Crystal & Space group & Functional & Color coordinate L* & a* & CIE 1976 b* coordinate & CIELAB chroma C* \\
\hline
Mg2Pd8Te & Immm & DFT-r2SCAN & 80 & 0.00 & 4 & 4 \\
orthorhombic scandium rhodium silicide Sc$_6$Rh$_5$Si & Cmmm, orthorhombic & DFT-r2SCAN & 69 & 10 & 12 & 15 \\
orthorhombic intermetallic Mg$_6$PdIn$_5$ & Cmmm, orthorhombic & DFT-r2SCAN & 91 & -3 & 0.00 & 3 \\
tetragonal silver zinc antimonide Ag$_5$ZnSb & P4/mmm, tetragonal & DFT-r2SCAN & 89 & 2 & 7 & 7 \\
Y2Pd5Pt5 & Pmmm & DFT-r2SCAN & 83 & 0.00 & 3 & 3 \\
monoclinic calcium gold silicide Ca$_4$Au$_5$Si$_2$ & P2/m, monoclinic & DFT-r2SCAN & 78 & -1 & 8 & 8 \\
orthorhombic intermetallic Mg$_2$Ga$_3$Al$_3$ & Pmmm, orthorhombic & DFT-r2SCAN & 94 & -1 & -1 & 1 \\
tetragonal intermetallic Sc$_2$Cu$_2$Bi & P4/mbm, tetragonal & DFT-r2SCAN & 77 & 0.00 & -4 & 4 \\
monoclinic intermetallic Ba$_2$ZnSn & P2$_1$/m, monoclinic & DFT-r2SCAN & 71 & -2 & -1 & 2 \\
hexagonal Mg$_2$SbN & P6$_3$/mmc, hexagonal & DFT-r2SCAN & 78 & -7 & 10 & 12 \\
Mg3Cu7Si4 & C2/m & DFT-r2SCAN & 81 & 1 & 6 & 6 \\
Mo3MnB4 & Pmm2 & DFT-r2SCAN & 80 & -2 & 6 & 6 \\
orthorhombic intermetallic Mo$_2$CoNi & Pmmm, orthorhombic & DFT-r2SCAN & 83 & 1 & 0.00 & 1 \\
orthorhombic intermetallic Mg$_2$Pt$_3$Zn & Cmmm, orthorhombic & DFT-r2SCAN & 81 & 1 & 4 & 4 \\
orthorhombic intermetallic La$_5$CoAu$_2$ & Pbam, orthorhombic & DFT-r2SCAN & 82 & 0.00 & 4 & 4 \\
tetragonal intermetallic MgFePt$_6$ & P4/mmm, tetragonal & DFT-r2SCAN & 85 & 1 & 3 & 3 \\